First-principles data

Q: What does HSE06-D3(BJ)//r2SCAN+rVV10 give for the etch step (*Si)3Si(CH3) + HCl(g) → (*Si)3SiCl + CH4(g) (HCl replacing CH3) on (111) face of silicon with all top-layer atoms singly terminated by CH$_{3}$ (cell area 1.15 nm²) (remark: its k-points omit Γ, so the gap may be too wide)?
A: The lowest unoccupied level of the slab (after the step, with any gaseous product gone, relative to vacuum) is -2.85 eV.